{"compound": "Ir₅Mo₃", "space_group": "No. 38", "method": "r2SCAN meta-GGA", "Bader partial charge averaged over Mo sites [e]": 0.96, "Bader partial charge averaged over Ir sites [e]": -0.57}
{"compound": "Rh2CrSn", "space_group": "I4/mmm", "method": "r2SCAN meta-GGA", "Bader partial charge averaged over Rh sites [e]": -0.75, "Bader partial charge averaged over Cr sites [e]": 0.92, "Bader partial charge averaged over Sn sites [e]": 0.57}
{"compound": "BiZn₅", "space_group": "No. 191", "method": "r2SCAN meta-GGA", "Bader partial charge averaged over Zn sites [e]": -0.03, "Bader partial charge averaged over Bi sites [e]": 0.13}
{"compound": "Pd₄Pt₅Zn₂", "space_group": "No. 12", "method": "r2SCAN meta-GGA", "Bader partial charge averaged over Pd sites [e]": -0.02, "Bader partial charge averaged over Pt sites [e]": -0.24, "Bader partial charge averaged over Zn sites [e]": 0.64}